| Crystal | Symmetry | System | Method | Result |
|---|---|---|---|---|
| AgCu2 intermetallic | I4/mmm | neutral Ag_Cu center, simulation box of 27 atoms | HSE06 | average DOS within approximately ±0.4 eV of the Fermi level 0.218 states/eV per atom |
| V4CrFe3 intermetallic | P4/mmm | neutral v_V center (8-fold site), simulation box of 32 atoms | PBEsol | average outward displacement of the defect's nearest neighbors -0.021 angstrom; maximum host-atom displacement Δr_max 0.082 angstrom |